{"compound": "a 3-atom Ni cluster on TiN(111), with a full layer of O in the places of the next N", "system": "unreacted with the surface", "method": "r²SCAN+rVV10", "remark": "this method missed its lab check; an idealized termination", "energy of the heaped or upright form less the flat-lying form [eV]": 0.73}
{"compound": "adsorbed tantalum cluster of 3 atoms on single-layer MoS2", "system": "no reaction with the surface", "method": "r²SCAN+rVV10", "remark": "this method missed its lab check; rests on an intact structure that is metastable against reacting with the surface", "energy of the heaped or upright form less the flat-lying form [eV]": 1.71}
{"compound": "5-atom rhodium nucleus on clean θ-TaN(0001) (Ta-terminated)", "system": "no reaction with the surface", "method": "DFT (PBEsol)", "remark": "the same calculation in r2SCAN+rVV10 missed its lab check; a larger cell may hold a lower, longer shape", "energy of the heaped or upright form less the flat-lying form [eV]": 3.84}
{"compound": "cluster of 3 Ta atoms on adsorbate-free Si(100) in the p(2×2) buckled-dimer reconstruction", "system": "no reaction with the surface", "method": "rev-vdW-DF2", "remark": "the same calculation in r2SCAN+rVV10 missed its lab check; an atom lies within the surface; rests on an intact structure that is metastable against reacting with the surface; the flat form isn't level", "energy of the heaped or upright form less the flat-lying form [eV]": 1.47}
{"compound": "Re_4 cluster on the clean α-Al2O3(0001) surface", "system": "no reaction with the surface", "method": "rev-vdW-DF2", "remark": "the same calculation in r2SCAN+rVV10 missed its lab check; the flat form isn't level", "energy of the heaped or upright form less the flat-lying form [eV]": -0.28}
{"compound": "Mo_2 on the α-cristobalite SiO2(101) surface, surface F concentration 4.9 nm⁻²", "system": "no reaction with the surface", "method": "r²SCAN+rVV10", "remark": "this method missed its lab check", "energy of the heaped or upright form less the flat-lying form [eV]": 0.12}